Computed values

Q: What does PET-MAD-S 1.6 (machine-learned potential) give for L10 CuNi (remark: without LO-TO splitting)?
A: The highest optical phonon frequency at Γ is 290 1/cm.

Task: estimate the GGA-PBEsol result for rock-salt YN (Fm-3m).
Answer: polycrystalline longitudinal elastic wave velocity vl 7.575 km s⁻¹, speed of sound (shear waves, polycrystal) 4.643 km s⁻¹ and θD^el 628.3 K

Q: What does r²SCAN give for ScSnGeSbSe5 (P3m1) (+2% biaxial strain in the (0001) plane, other dimensions held)?
A: The electron effective mass is 0.37 m_e.

Task: estimate the PET-OMAD-S (machine-learned potential) result for TaZr2C2N (P3m1).
Answer: bulk elastic modulus 244 GPa

Q: What does EAM (force field) give for Fe2PtPd3Ni2 (Pmm2)?
A: The wavenumber of the lowest-lying optical phonon at the Brillouin zone centre (negative if imaginary) is 100.8 1/cm.

Q: What does r²SCAN give for RuCo3PdSi10 (Cm) (at 12 GPa)?
A: The volume is 12.7 A^3/atom.

Q: What does GW (G0W0@PBE) give for Sc2GaN3 (P-3m1)?
A: The calculated bandgap is 1.74 eV.

Task: estimate the MACE-MPA-0 (machine-learned potential) result for BaSrZr2O6 (Pmm2) (-1.5% uniaxial strain along [010]).
Answer: volume 15.0 A^3/atom

Task: estimate the GLLB-SC result for CdZn2Se3 (P3m1) (+1.5% uniaxial strain along [11-20], other dimensions held).
Answer: electron effective mass 0.11 m_e

Q: What does DFT-LDA give for Sc3In2GaN6 (C2/m)?
A: The electron effective mass is 0.24 m_e.

Task: estimate the GGA-PBE result for TaW3 (P2/m) (remark: without LO-TO splitting).
Answer: highest optical phonon frequency at Γ 204 1/cm

Task: estimate the GGA-PBEsol result for TiSiC2 (P-4m2).
Answer: hole effective mass (harmonic mean over directions) 1.176 m_e